DFT results

| Crystal | Symmetry | System | Functional | Result |
|---|---|---|---|---|
| SnAl$_{2}$Se | I$\bar{4}$2d, #122 | at 4 GPa | GW (G0W0 from HSE06) | computed E$_{g}$ 1.69 eV |
| Al$_{4}$Ni$_{2}$PtW | R3m, #160 | +0.75% uniaxial strain along [11-20] | LDA | density of states N(E) averaged over approximately E$_{F}$ ± 0.2 eV 0.557 states/eV per atom |
| BiTlSTe | R3m, #160 | on the lattice of KBiSTe | PBEsol | mean nearest-neighbor separation 3.000 Å; ⟨d$_{NN}$⟩ (Tl site, 6-fold coordination) 3.327 Å |
| ordered Sn$_{0.5}$Ge$_{0.5}$Se$_{0.125}$S$_{0.125}$Te$_{0.75}$ | P$\bar{1}$, #2 | -1.2% biaxial strain in the (001) plane | r2SCAN | a 7.352 Å; b-axis length 8.442 Å; unit-cell parameter c 8.655 Å; ρ$_{calc}$ 6.170 g/cm3; mean nearest-neighbor separation 2.872 Å; shortest S nearest-neighbour distance 2.821 Å |
| ScAg2O4 | I41/a | - | r2SCAN | formation energy per atom -1.42 eV per atom |
| LuOH | F$\bar{4}$3m, #216 | - | LDA (VWN) | CBM effective mass 0.56 mₑ |
| Al$_{3}$CuRu$_{4}$ | P4/mmm, #123 | - | MACE-MPA-0 (machine-learned potential) | elastic constant C$_{44}$ 121.9 GPa; Γ-point frequency of the computational cell's topmost phonon branch 307.1 cm^-1; ν$_{H}$ 0.271; longitudinal wave velocity of the polycrystalline aggregate 6.355 km/s; polycrystalline transverse sound velocity 3.560 km/s; Debye temperature (elastic) 496.0 K |
| TeO$_{2}$Cl$_{2}$ | P4/mmm, #123 | - | PBEsol+D3 | computed E$_{g}$ 0.00 eV |